crystal & system & functional & remark & result \\
\hline
amorphous InGaZnO4 (cooled at 3 K/ps) & Zn atom (neighbours O at 1.89, 1.92, 1.95 and 2.08 Å; nearest metal Ga at 3.15 Å; 2.8 Å from the defect) at interstitial H (charge 0; as H on metal; nearest metals Zn at 1.7 Å, Ga at 2.1 Å, Zn at 2.8 Å, Ga at 3.2 Å and In at 3.4 Å) & LAK on r2SCAN geometries & a learned potential made the glass; the isotropic part lacks core polarization; this form is never the stable one in HSE06 & zinc-67 isotropic hyperfine constant -4.3 MHz; smallest-magnitude principal value of the ⁶⁷Zn hyperfine tensor -3.9 MHz; ⁶⁷Zn hyperfine principal value (intermediate in magnitude) -4.4 MHz; principal value of A(⁶⁷Zn) with the largest magnitude -4.6 MHz \\
alpha-quartz SiO$_{2}$ & oxygen self-interstitial, N↑ − N↓ equivalent to 0 μB at q = 0 and 1 μB at q = -1 & r2SCAN meta-GGA & this method missed its lab check & acceptor level (0/-1) above E$_{v}$ 3.09 eV; acceptor level (0/-1) below E$_{c}$ 3.51 eV \\
reaction cyclo[C(CC)CCCHCHCH]* → cyclo[C(C)CCCHCHCH]* + C* on Ru(10-15) & - & harmonic transition-state theory on RPBE//rev-vdW-DF2 & - & log10(k$_{f}$/s⁻¹) at 200 °C -2.5; log10(k$_{f}$/s⁻¹) at 300 °C 0.2; log10(k$_{f}$/s⁻¹) at 400 °C 2.2; common logarithm of the rate constant of the back reaction in s⁻¹ per site, at 300 °C and unit coverages -0.9 \\
freestanding (210)-oriented antipolar Pbca HfO$_{2}$ thin film with a thickness of 12 cation layers & indices based on a 10.0 × 5.2 × 5.0 Å unit cell, bare surfaces & r2SCAN+rVV10 & not checked against measurements & cation layer 1 effective coordination number (layers numbered from the surface, mean of top and bottom) 5.3; cation layer 2 effective coordination number (layers numbered from the surface, mean of top and bottom) 6.7; cation layer 3 effective coordination number (layers numbered from the surface, mean of top and bottom) 6.9; cation layer 4 effective coordination number (layers numbered from the surface, mean of top and bottom) 6.9; cation layer 5 effective coordination number (layers numbered from the surface, mean of top and bottom) 6.9; cation layer 6 effective coordination number (layers numbered from the surface, mean of top and bottom) 6.9 \\
bond scission of adsorbed SiFCH3 that gives SiCH3* and F* on molybdenum (110) & - & harmonic transition-state theory on r2SCAN+rVV10//rev-vdW-DF2 & the same calculation in rev-vdW-DF2 missed its lab check on barriers & log10(k$_{f}$/s⁻¹) at 200 °C 10.7; log10(k$_{f}$/s⁻¹) at 300 °C 11.1; log10(k$_{f}$/s⁻¹) at 400 °C 11.4; common logarithm of the rate constant of the back reaction in s⁻¹ per site, at 300 °C and unit coverages 4.8 \\
polar orthorhombic (Pca21) Hf$_{0.5}$Zr$_{0.5}$O$_{2}$ with Cr on 12.5% of the cation sites and compensating vacancies on 3.12% of the O sites & unstressed, disorder represented by a single Hf$_{14}$Zr$_{14}$Cr$_{4}$O$_{62}$ quasirandom cell & r2SCAN+rVV10 & not checked against measurements & tr(ε$_{∞}$)/3 4.97 \\